Computed values

crystal & space group & functional & result \\
\hline
α-BaV2(P2O7)2 & - & r2SCAN+U & average Bader volume per Ba atom 24.3 Å^3; average Bader volume per V atom 8.1 Å^3; average Bader volume per P atom 2.8 Å^3; average Bader volume per O atom 15.2 Å^3 \\
Y3TaO7 & P1 & r2SCAN & average Bader volume per Y atom 12.7 Å^3; average Bader volume per Ta atom 9.7 Å^3; average Bader volume per O atom 14.5 Å^3 \\
RuIr5 & Cmmm & r2SCAN & average Bader volume per Ru atom 12.4 Å^3; average Bader volume per Ir atom 14.4 Å^3 \\
C18H32O22Y2 & P-1 & r2SCAN+rVV10 & average Bader volume per Y atom 12.0 Å^3; average Bader volume per H atom 3.4 Å^3; average Bader volume per C atom 9.8 Å^3; average Bader volume per O atom 16.9 Å^3 \\
Sm3TaO7 & Cmcm & r2SCAN & average Bader volume per Sm atom 15.3 Å^3; average Bader volume per Ta atom 9.0 Å^3; average Bader volume per O atom 14.1 Å^3 \\
SrCaCuF6 & C2/c & r2SCAN+U & average Bader volume per Sr atom 17.8 Å^3; average Bader volume per Ca atom 11.7 Å^3; average Bader volume per Cu atom 8.8 Å^3; average Bader volume per F atom 16.6 Å^3 \\
LaTe2O5Br & I4/mmm & r2SCAN+rVV10 & average Bader volume per La atom 16.7 Å^3; average Bader volume per Te atom 16.1 Å^3; average Bader volume per Br atom 30.9 Å^3; average Bader volume per O atom 11.5 Å^3 \\
V6ZnAl & Amm2 & r2SCAN & average Bader volume per V atom 13.4 Å^3; average Bader volume per Zn atom 16.1 Å^3; average Bader volume per Al atom 15.2 Å^3 \\
PbHgNpCl6 & P-31c & r2SCAN+rVV10 & average Bader volume per Pb atom 25.0 Å^3; average Bader volume per Hg atom 43.3 Å^3; average Bader volume per Np atom 18.7 Å^3; average Bader volume per Cl atom 34.7 Å^3 \\
SrPd4Au2 & I4/mmm & r2SCAN & average Bader volume per Sr atom 16.8 Å^3; average Bader volume per Pd atom 18.3 Å^3; average Bader volume per Au atom 19.1 Å^3 \\
Y3FeGa3Sn2 & P-62m & r2SCAN & average Bader volume per Y atom 16.7 Å^3; average Bader volume per Fe atom 17.6 Å^3; average Bader volume per Ga atom 20.7 Å^3; average Bader volume per Sn atom 32.9 Å^3 \\
Sr2Cu4AuGe3 & P-4m2 & r2SCAN & average Bader volume per Sr atom 17.9 Å^3; average Bader volume per Cu atom 15.8 Å^3; average Bader volume per Au atom 23.6 Å^3; average Bader volume per Ge atom 21.6 Å^3 \\
Sc2Mn4Fe3C3 & C2/c & r2SCAN & average Bader volume per Sc atom 10.1 Å^3; average Bader volume per Mn atom 10.5 Å^3; average Bader volume per Fe atom 15.7 Å^3; average Bader volume per C atom 10.5 Å^3 \\
YScPd4Ga2 & P-6m2 & r2SCAN & average Bader volume per Y atom 15.0 Å^3; average Bader volume per Sc atom 11.2 Å^3; average Bader volume per Pd atom 21.1 Å^3; average Bader volume per Ga atom 15.9 Å^3 \\
Zn2GaSiAs4 & I-42m & r2SCAN & average Bader volume per Zn atom 15.9 Å^3; average Bader volume per Ga atom 16.6 Å^3; average Bader volume per Si atom 13.8 Å^3; average Bader volume per As atom 28.3 Å^3 \\
C28H18N6 & P-1 & r2SCAN+rVV10 & average Bader volume per C atom 9.5 Å^3; average Bader volume per H atom 5.8 Å^3; average Bader volume per N atom 19.6 Å^3 \\
Fe2CoGe & P4/mmm & r2SCAN & average Bader volume per Fe atom 11.1 Å^3; average Bader volume per Co atom 11.7 Å^3; average Bader volume per Ge atom 14.9 Å^3 \\
LaNiCuSn2 & P4/nmm & r2SCAN & average Bader volume per La atom 22.8 Å^3; average Bader volume per Ni atom 16.9 Å^3; average Bader volume per Cu atom 16.8 Å^3; average Bader volume per Sn atom 23.7 Å^3 \\
K2U2VSe6 & C2/m & r2SCAN+rVV10 & average Bader volume per K atom 22.1 Å^3; average Bader volume per U atom 20.8 Å^3; average Bader volume per V atom 12.5 Å^3; average Bader volume per Se atom 36.5 Å^3 \\
K2Al2O(PO4)2 & P-1 & r2SCAN & average Bader volume per K atom 21.1 Å^3; average Bader volume per Al atom 3.5 Å^3; average Bader volume per P atom 2.8 Å^3; average Bader volume per O atom 18.1 Å^3 \\
BaYAlS4 & P21/m & r2SCAN+rVV10 & average Bader volume per Ba atom 26.7 Å^3; average Bader volume per Y atom 14.9 Å^3; average Bader volume per Al atom 4.7 Å^3; average Bader volume per S atom 31.3 Å^3 \\
MgFeSi2O6 & C2/c & r2SCAN+U & average Bader volume per Mg atom 5.0 Å^3; average Bader volume per Fe atom 9.5 Å^3; average Bader volume per Si atom 2.8 Å^3; average Bader volume per O atom 15.2 Å^3 \\
BiMgIn2O6 & R3 & r2SCAN & average Bader volume per Bi atom 15.6 Å^3; average Bader volume per Mg atom 5.0 Å^3; average Bader volume per In atom 12.1 Å^3; average Bader volume per O atom 13.9 Å^3 \\
Hf4CuSnC2 & P-6m2 & r2SCAN & average Bader volume per Hf atom 13.6 Å^3; average Bader volume per Cu atom 21.2 Å^3; average Bader volume per Sn atom 27.1 Å^3; average Bader volume per C atom 14.0 Å^3 \\